## monoclinic Al8 Ba3 Sn1 Te16 (C2)
at 0 K, r²SCAN results
maximum rij^S: 21.24 pm/V
maximum clamped electro-optic figure of merit n³r: 350.8 pm/V
highest ratio of constant-strain n³r to relative permittivity along the field: 17.86 pm/V

## rhombohedral Ge1 I3 In1 (R3c)
at 0 K, r²SCAN+rVV10 results
maximum rij^S: 70.11 pm/V
highest clamped EO figure of merit n³r: 1492.6 pm/V
clamped n³r/ε in the optimal direction (ε parallel to the applied field): 44.36 pm/V

## YCu3Sc2S6 (R3)
at 0 K, r²SCAN results
maximum rij^S: 4.62 pm/V
highest ratio of constant-strain n³r to relative permittivity along the field: 10.34 pm/V
maximum clamped electro-optic figure of merit n³r: 120.1 pm/V

## AgAlO2 (Pna21)
at 0 K, r²SCAN results
maximum rij^S: 5.26 pm/V
highest ratio of constant-strain n³r to relative permittivity along the field: 4.42 pm/V
maximum clamped electro-optic figure of merit n³r: 40.4 pm/V

## trigonal S1 Se1 (P3_221)
at 0 K, r²SCAN+rVV10 results
remark: relaxed again to an a axis 7% longer than its try's
maximum rij^S: 10.40 pm/V
highest clamped EO figure of merit n³r: 144.2 pm/V
highest ratio of constant-strain n³r to relative permittivity along the field: 23.72 pm/V

## monoclinic Al1 Ba1 O6 Ti1 Y1 (Pc)
at 0 K, r²SCAN results
maximum rij^S: 13.73 pm/V
highest ratio of constant-strain n³r to relative permittivity along the field: 4.50 pm/V
maximum clamped electro-optic figure of merit n³r: 134.5 pm/V

## triclinic Ba1 La1 P3 S12 Si1 Sn2 (P1)
at 0 K, r²SCAN results
maximum rij^S: 15.58 pm/V
highest clamped EO figure of merit n³r: 223.8 pm/V
highest ratio of constant-strain n³r to relative permittivity along the field: 8.27 pm/V

## YBiAl2O6 (R3)
at 0 K, r²SCAN results
maximum rij^S: 17.03 pm/V
maximum clamped electro-optic figure of merit n³r: 179.7 pm/V
highest ratio of constant-strain n³r to relative permittivity along the field: 3.62 pm/V

## monoclinic As1 Na1 Se2 (Cc)
at 0 K, r²SCAN+rVV10 results
maximum rij^S: 20.46 pm/V
highest clamped EO figure of merit n³r: 461.9 pm/V
clamped n³r/ε in the optimal direction (ε parallel to the applied field): 39.72 pm/V

## rhombohedral Li1 Mo1 O6 V1 (R3)
at 0 K, r²SCAN+rVV10 results
maximum rij^S: 26.63 pm/V
highest clamped EO figure of merit n³r: 332.1 pm/V
clamped n³r/ε in the optimal direction (ε parallel to the applied field): 19.80 pm/V

## orthorhombic Ag1 Nb1 O3 (Pmc2_1)
at 0 K, r²SCAN results
maximum rij^S: 69.92 pm/V
highest clamped EO figure of merit n³r: 1040.3 pm/V
highest ratio of constant-strain n³r to relative permittivity along the field: 11.76 pm/V

## monoclinic Al1 Na2 O5 Ta1 (Cc)
at 0 K, r²SCAN results
maximum rij^S: 32.11 pm/V
maximum clamped electro-optic figure of merit n³r: 217.2 pm/V
highest ratio of constant-strain n³r to relative permittivity along the field: 6.47 pm/V

## tetragonal ordered Hg0.5Zn0.5I2 (I-4)
at 0 K, r²SCAN results
maximum rij^S: 14.74 pm/V
highest ratio of constant-strain n³r to relative permittivity along the field: 15.37 pm/V
maximum clamped electro-optic figure of merit n³r: 135.3 pm/V

## orthorhombic As3 Li1 Si2 (Cmc2_1)
at 0 K, r²SCAN results
maximum rij^S: 5.29 pm/V
maximum clamped electro-optic figure of merit n³r: 179.3 pm/V
highest ratio of constant-strain n³r to relative permittivity along the field: 14.27 pm/V